DFT results

Calculations on Rh6Ce2H in Fm-3m, no. 225 with r2SCAN yield a ħω_p of 5.34 eV, an rms band velocity at the Fermi level of 4.61 ×10⁵ m/s and a resistivity–mean free path product (ρλ) of 8.29 ×10⁻¹⁶ Ω m².

With r2SCAN, we obtain for Pt4NiV5 in P4/mmm, no. 123 a ħω_p of 4.09 eV, an rms band velocity at the Fermi level of 3.60 ×10⁵ m/s, a resistivity–mean free path product (ρλ) of 11.8 ×10⁻¹⁶ Ω m², a smallest principal plasma frequency of 3.92 eV, a plasma frequency along the direction where it is highest of 4.17 eV and a figure of merit ρλ along the optimal transport axis of 10.9 ×10⁻¹⁶ Ω m².

Calculations on CdNi4Th in F-43m, no. 216 with r2SCAN yield a ħω_p of 1.94 eV, an rms band velocity at the Fermi level of 2.32 ×10⁵ m/s and a resistivity–mean free path product (ρλ) of 31.7 ×10⁻¹⁶ Ω m².

With r2SCAN, we obtain for Pt6MgSc in P4/mmm, no. 123 a ħω_p of 5.37 eV, an rms band velocity at the Fermi level of 4.47 ×10⁵ m/s, a resistivity–mean free path product (ρλ) of 8.40 ×10⁻¹⁶ Ω m², a smallest principal plasma frequency of 5.00 eV, a plasma frequency along the direction where it is highest of 5.55 eV and a figure of merit ρλ along the optimal transport axis of 7.99 ×10⁻¹⁶ Ω m².

Calculations on In2Ag2La in I4/mmm, no. 139 with r2SCAN yield a ħω_p of 5.10 eV, an rms band velocity at the Fermi level of 6.76 ×10⁵ m/s, a resistivity–mean free path product (ρλ) of 13.9 ×10⁻¹⁶ Ω m², a smallest principal plasma frequency of 4.76 eV, a plasma frequency along the direction where it is highest of 5.72 eV and a figure of merit ρλ along the optimal transport axis of 11.5 ×10⁻¹⁶ Ω m².

With r2SCAN, we obtain for CuAu2Zn4 in R-3m a ħω_p of 7.41 eV, an rms band velocity at the Fermi level of 11.1 ×10⁵ m/s, a resistivity–mean free path product (ρλ) of 10.6 ×10⁻¹⁶ Ω m², a smallest principal plasma frequency of 6.11 eV, a plasma frequency along the direction where it is highest of 7.98 eV and a figure of merit ρλ along the optimal transport axis of 9.44 ×10⁻¹⁶ Ω m².

Calculations on Au2SrP in I-4m2, no. 119 with r2SCAN yield a ħω_p of 3.32 eV, an rms band velocity at the Fermi level of 4.20 ×10⁵ m/s, a resistivity–mean free path product (ρλ) of 21.0 ×10⁻¹⁶ Ω m², a smallest principal plasma frequency of 2.83 eV, a plasma frequency along the direction where it is highest of 4.13 eV and a figure of merit ρλ along the optimal transport axis of 16.2 ×10⁻¹⁶ Ω m².

With r2SCAN, we obtain for Pd6CrV2 in Fmmm, no. 69 a ħω_p of 3.34 eV, an rms band velocity at the Fermi level of 3.20 ×10⁵ m/s, a resistivity–mean free path product (ρλ) of 16.5 ×10⁻¹⁶ Ω m², a smallest principal plasma frequency of 1.87 eV, a plasma frequency along the direction where it is highest of 4.06 eV and a figure of merit ρλ along the optimal transport axis of 11.6 ×10⁻¹⁶ Ω m².

With r2SCAN, we obtain for Ni2Pd13 in P-1 a ħω_p of 4.67 eV, an rms band velocity at the Fermi level of 3.37 ×10⁵ m/s, a resistivity–mean free path product (ρλ) of 10.7 ×10⁻¹⁶ Ω m², a smallest principal plasma frequency of 4.37 eV, a plasma frequency along the direction where it is highest of 4.93 eV and a figure of merit ρλ along the optimal transport axis of 9.83 ×10⁻¹⁶ Ω m².

Calculations on Ir2TiHfCa in I-4m2, no. 119 with r2SCAN yield a ħω_p of 3.36 eV, an rms band velocity at the Fermi level of 3.50 ×10⁵ m/s, a resistivity–mean free path product (ρλ) of 17.1 ×10⁻¹⁶ Ω m², a smallest principal plasma frequency of 3.08 eV, a plasma frequency along the direction where it is highest of 3.87 eV and a figure of merit ρλ along the optimal transport axis of 13.7 ×10⁻¹⁶ Ω m².

Calculations on Rh2LaSrN2 in P-4m2, no. 115 with r2SCAN yield a ħω_p of 4.69 eV, an rms band velocity at the Fermi level of 6.86 ×10⁵ m/s, a resistivity–mean free path product (ρλ) of 15.6 ×10⁻¹⁶ Ω m², a smallest principal plasma frequency of 1.00 eV, a plasma frequency along the direction where it is highest of 5.70 eV and a figure of merit ρλ along the optimal transport axis of 10.6 ×10⁻¹⁶ Ω m².

Calculations on Zr4GaAlC2 in P-6m2 with r2SCAN yield a ħω_p of 3.83 eV, an rms band velocity at the Fermi level of 5.71 ×10⁵ m/s, a resistivity–mean free path product (ρλ) of 20.0 ×10⁻¹⁶ Ω m², a smallest principal plasma frequency of 1.65 eV, a plasma frequency along the direction where it is highest of 4.54 eV and a figure of merit ρλ along the optimal transport axis of 14.5 ×10⁻¹⁶ Ω m².

With r2SCAN, we obtain for FeMnTiHf in F-43m, no. 216 a ħω_p of 5.71 eV, an rms band velocity at the Fermi level of 4.60 ×10⁵ m/s, a resistivity–mean free path product (ρλ) of 7.46 ×10⁻¹⁶ Ω m² and a degree of transport spin polarisation of 27 %.

Calculations on Ti5NbSn2 in I4/mmm with r2SCAN yield a ħω_p of 2.73 eV, an rms band velocity at the Fermi level of 2.69 ×10⁵ m/s, a resistivity–mean free path product (ρλ) of 19.0 ×10⁻¹⁶ Ω m², a smallest principal plasma frequency of 2.50 eV, a plasma frequency along the direction where it is highest of 2.84 eV and a figure of merit ρλ along the optimal transport axis of 17.5 ×10⁻¹⁶ Ω m².

Calculations on GaTa4Si in P4/mcc, no. 124 with r2SCAN yield a ħω_p of 3.38 eV, an rms band velocity at the Fermi level of 3.61 ×10⁵ m/s, a resistivity–mean free path product (ρλ) of 16.6 ×10⁻¹⁶ Ω m², a smallest principal plasma frequency of 2.56 eV, a plasma frequency along the direction where it is highest of 4.61 eV and a figure of merit ρλ along the optimal transport axis of 9.85 ×10⁻¹⁶ Ω m².

Calculations on AuCa in Cmcm, no. 63 with r2SCAN yield a ħω_p of 4.80 eV, an rms band velocity at the Fermi level of 5.84 ×10⁵ m/s, a resistivity–mean free path product (ρλ) of 14.3 ×10⁻¹⁶ Ω m², a smallest principal plasma frequency of 3.92 eV, a plasma frequency along the direction where it is highest of 5.85 eV and a figure of merit ρλ along the optimal transport axis of 10.4 ×10⁻¹⁶ Ω m².

With r2SCAN, we obtain for YRhPdAu in Pmmm a ħω_p of 4.45 eV, an rms band velocity at the Fermi level of 5.07 ×10⁵ m/s, a resistivity–mean free path product (ρλ) of 13.2 ×10⁻¹⁶ Ω m², a smallest principal plasma frequency of 4.07 eV, a plasma frequency along the direction where it is highest of 4.94 eV and a figure of merit ρλ along the optimal transport axis of 10.9 ×10⁻¹⁶ Ω m².

With r2SCAN, we obtain for YAuAs2 in Cmce a ħω_p of 3.49 eV, an rms band velocity at the Fermi level of 8.20 ×10⁵ m/s, a resistivity–mean free path product (ρλ) of 37.0 ×10⁻¹⁶ Ω m², a smallest principal plasma frequency of 1.19 eV, a plasma frequency along the direction where it is highest of 5.53 eV and a figure of merit ρλ along the optimal transport axis of 16.5 ×10⁻¹⁶ Ω m².

With r2SCAN, we obtain for Cr2USi2 in I4/mmm, no. 139 a ħω_p of 1.99 eV, an rms band velocity at the Fermi level of 1.73 ×10⁵ m/s, a resistivity–mean free path product (ρλ) of 29.6 ×10⁻¹⁶ Ω m², a smallest principal plasma frequency of 1.63 eV, a plasma frequency along the direction where it is highest of 2.14 eV and a figure of merit ρλ along the optimal transport axis of 24.7 ×10⁻¹⁶ Ω m².

Calculations on Ni2BaP2 in I4/mmm, no. 139 with r2SCAN yield a ħω_p of 4.96 eV, an rms band velocity at the Fermi level of 5.16 ×10⁵ m/s, a resistivity–mean free path product (ρλ) of 10.7 ×10⁻¹⁶ Ω m², a smallest principal plasma frequency of 3.07 eV, a plasma frequency along the direction where it is highest of 5.67 eV and a figure of merit ρλ along the optimal transport axis of 8.17 ×10⁻¹⁶ Ω m².

With r2SCAN, we obtain for Bi2Pd8Mn in Immm, no. 71 a ħω_p of 3.49 eV, an rms band velocity at the Fermi level of 4.94 ×10⁵ m/s, a resistivity–mean free path product (ρλ) of 21.4 ×10⁻¹⁶ Ω m², a smallest principal plasma frequency of 2.88 eV, a plasma frequency along the direction where it is highest of 4.19 eV and a figure of merit ρλ along the optimal transport axis of 14.8 ×10⁻¹⁶ Ω m².

Calculations on Zn11Eu in I41/amd, no. 141 with r2SCAN yield a ħω_p of 3.67 eV, an rms band velocity at the Fermi level of 6.48 ×10⁵ m/s, a resistivity–mean free path product (ρλ) of 25.2 ×10⁻¹⁶ Ω m², a smallest principal plasma frequency of 3.33 eV, a plasma frequency along the direction where it is highest of 3.82 eV and a figure of merit ρλ along the optimal transport axis of 23.4 ×10⁻¹⁶ Ω m².

With r2SCAN, we obtain for InNi2Sc in P63/mmc, no. 194 a ħω_p of 4.44 eV, an rms band velocity at the Fermi level of 3.91 ×10⁵ m/s, a resistivity–mean free path product (ρλ) of 10.6 ×10⁻¹⁶ Ω m², a smallest principal plasma frequency of 4.02 eV, a plasma frequency along the direction where it is highest of 4.64 eV and a figure of merit ρλ along the optimal transport axis of 9.74 ×10⁻¹⁶ Ω m².

Calculations on V2MoIn in P4/mmm with r2SCAN yield a ħω_p of 1.88 eV, an rms band velocity at the Fermi level of 2.55 ×10⁵ m/s, a resistivity–mean free path product (ρλ) of 41.1 ×10⁻¹⁶ Ω m², a smallest principal plasma frequency of 1.32 eV, a plasma frequency along the direction where it is highest of 2.10 eV and a figure of merit ρλ along the optimal transport axis of 33.5 ×10⁻¹⁶ Ω m².

With r2SCAN, we obtain for Ga6InZn2 in P4/mmm, no. 123 a ħω_p of 9.49 eV, an rms band velocity at the Fermi level of 13.2 ×10⁵ m/s, a resistivity–mean free path product (ρλ) of 7.46 ×10⁻¹⁶ Ω m², a smallest principal plasma frequency of 8.35 eV, a plasma frequency along the direction where it is highest of 10.02 eV and a figure of merit ρλ along the optimal transport axis of 6.79 ×10⁻¹⁶ Ω m².

With r2SCAN, we obtain for V2EuO6 in C2/m, no. 12 a ħω_p of 0.44 eV, an rms band velocity at the Fermi level of 0.68 ×10⁵ m/s, a resistivity–mean free path product (ρλ) of 197 ×10⁻¹⁶ Ω m², a smallest principal plasma frequency of 0.13 eV, a plasma frequency along the direction where it is highest of 0.61 eV and a figure of merit ρλ along the optimal transport axis of 100 ×10⁻¹⁶ Ω m².

Calculations on ordered VW2.5Mo2.5 in C2/m, no. 12 with r2SCAN yield a ħω_p of 6.51 eV, an rms band velocity at the Fermi level of 7.58 ×10⁵ m/s, a resistivity–mean free path product (ρλ) of 9.36 ×10⁻¹⁶ Ω m², a smallest principal plasma frequency of 6.21 eV, a plasma frequency along the direction where it is highest of 6.67 eV and a figure of merit ρλ along the optimal transport axis of 9.08 ×10⁻¹⁶ Ω m².

Calculations on Pd5Mg2Sb2 in P4/mmm, no. 123 with r2SCAN yield a ħω_p of 4.30 eV, an rms band velocity at the Fermi level of 6.57 ×10⁵ m/s, a resistivity–mean free path product (ρλ) of 18.8 ×10⁻¹⁶ Ω m², a smallest principal plasma frequency of 4.16 eV, a plasma frequency along the direction where it is highest of 4.37 eV and a figure of merit ρλ along the optimal transport axis of 17.5 ×10⁻¹⁶ Ω m².

Calculations on V2TiC2 in R-3m, no. 166 with r2SCAN yield a ħω_p of 3.30 eV, an rms band velocity at the Fermi level of 3.96 ×10⁵ m/s, a resistivity–mean free path product (ρλ) of 19.9 ×10⁻¹⁶ Ω m², a smallest principal plasma frequency of 3.08 eV, a plasma frequency along the direction where it is highest of 3.40 eV and a figure of merit ρλ along the optimal transport axis of 19.3 ×10⁻¹⁶ Ω m².

With r2SCAN, we obtain for Sn4Pd4Ca3 in I-43m, no. 217 a ħω_p of 3.41 eV, an rms band velocity at the Fermi level of 4.60 ×10⁵ m/s and a resistivity–mean free path product (ρλ) of 20.8 ×10⁻¹⁶ Ω m².

Calculations on MgLa5 in P4/mmm, no. 123 with r2SCAN yield a ħω_p of 2.95 eV, an rms band velocity at the Fermi level of 3.18 ×10⁵ m/s, a resistivity–mean free path product (ρλ) of 19.1 ×10⁻¹⁶ Ω m², a smallest principal plasma frequency of 2.25 eV, a plasma frequency along the direction where it is highest of 3.24 eV and a figure of merit ρλ along the optimal transport axis of 15.9 ×10⁻¹⁶ Ω m².

Calculations on ordered LaMg1.5Zn0.5 in R-3m, no. 166 with r2SCAN yield a ħω_p of 3.50 eV, an rms band velocity at the Fermi level of 4.42 ×10⁵ m/s, a resistivity–mean free path product (ρλ) of 18.5 ×10⁻¹⁶ Ω m², a smallest principal plasma frequency of 3.44 eV, a plasma frequency along the direction where it is highest of 3.62 eV and a figure of merit ρλ along the optimal transport axis of 17.7 ×10⁻¹⁶ Ω m².